DFT results

DFT (r2SCAN) gives Ba3ScRuO6 [No. 167] an elastic shear modulus of 49 GPa and a Young's modulus E of 128 GPa.
DFT (r2SCAN) gives KNaLiAs [P-3m1] an elastic shear modulus of 14 GPa and a Young's modulus E of 34 GPa.
DFT (r2SCAN) predicts that Ho2HfO2N2 [No. 55] has an elastic shear modulus of 93 GPa and a Young's modulus E of 239 GPa.
DFT (r2SCAN) predicts that Mg2PtH [No. 140] has an elastic shear modulus of 41 GPa and a Young's modulus E of 107 GPa.
r2SCAN+rVV10 gives AgIn2AsTe2 [No. 119] an elastic shear modulus of 17 GPa and a Young's modulus E of 45 GPa.
DFT-PBEsol predicts that MgTi4N5 [I4/m] has an elastic shear modulus of 202 GPa and a Young's modulus E of 486 GPa.
DFT (r2SCAN) predicts that Ba4Ca2NdAgHf8O24 [Pm] has an elastic shear modulus of 90 GPa and a Young's modulus E of 227 GPa.
DFT (r2SCAN) gives KTlRe2O8 [No. 31] an elastic shear modulus of 9 GPa and a Young's modulus E of 24 GPa.